SiO2–ZrO2 glass (94 mol% SiO2, 6 mol% ZrO2) was studied in r2SCAN+rVV10 (remark: a learned potential made the glass; this method failed its lab check; its conductivities tend to be low), where its Allen-Feldman thermal conductivity at 300 K equals 0.888 W m⁻¹ K⁻¹ and its thermal diffusivity (300 K) equals 0.542 mm²/s.